HfNbTi2O8 in Pmmm, +2% isotropic strain within the (001) plane | r²SCAN | near-Fermi-level density of states (DOS, window half-width ≈ 0.4 eV) 0.429 states/eV per atom | strain energy 14.98 meV per atom | avg. in-plane stress (+ = tension) 10.53 GPa